DFT results

formula & space group & case & method & remark & result \\
\hline
L12 Ni3Sn & Pm-3m & - & DFT-PBEsol & - & density of states N(E) averaged over approximately E$_F$ ± 0.4 eV 0.849 states/eV per atom \\
NbO$_4$Rh & P2/c, no. 13 & - & DFT (LDA) & - & calculated bandgap energy 0.3 eV \\
L12 Cu$_3$Pt & - & (111) slab, 10.6 Å film & DFT-PBEsol & - & density of states N(E) averaged over approximately E$_F$ ± 0.2 eV 0.429 states/eV per atom \\
Li2TlCl3 & Immm & (010) surface, 5.1 Å film & DFT (r2SCAN) & - & CBM depth below vacuum 2.2 eV \\
RbScF2Cl2 & P4/mmm & - & PET-MAD-S 1.6 (machine-learned potential) & - & mean atomic volume 23 Å3/atom \\
Al$_3$Pt$_2$Y & P$\bar{3}$m1, no. 164 & neutral Y on the Pt site, 54-atom cell, from the pure elements & r²SCAN+D3(BJ) & doubtful: it includes the strain energy of another functional's geometry & E$_f$ 3.2 eV \\
IrRhTi$_4$ & P4/mmm, no. 123 & - & MGGAC & - & density of states N(E) averaged over approximately E$_F$ ± 0.2 eV 0.370 states/eV per atom \\
GeO$_4$Ti & P2$_1$2$_1$2, no. 18 & - & r²SCAN+D3(BJ)+SOC & - & calculated maximum gap around the Fermi energy 2.583 eV; calculated energy of the lowest unoccupied state relative to the highest occupied state 2.583 eV \\